Simulation summary

compound	space group	theory	result
monoclinic PdMg11Ca	C2/m, no. 12	r²SCAN	elastic constant C46 0.5 GPa
Ruddlesden-Popper Sr2TiO4	I4/mmm	r2SCAN with spin–orbit coupling	spin splitting of the valence band 0.00 meV; valence-band spin-splitting strength αv 0.00 eV Å; CB spin splitting 0.00 meV; SOC-induced spin-splitting parameter α (conduction band) 0.00 eV Å
LiPaCSe	R-3m	r2SCAN shifted to the HSE06 gap	n⊥c (λ = 589 nm) 3.76; refractive index nc at 589 nm 3.33
triclinic AgCa2TeO6	P1, no. 1	r²SCAN	elastic constant C11 197 GPa; elastic constant C12 97.9 GPa; elastic constant C13 94.1 GPa; elastic constant C22 155 GPa; elastic constant C23 72.0 GPa; elastic constant C33 130 GPa